Crystal & Space group & Theory & Electronic part of the relative permittivity (ε$_{el}$) \\
\hline
ZrO(OH)$_2$·6H$_2$O & P2/m & r²SCAN & 2.49 \\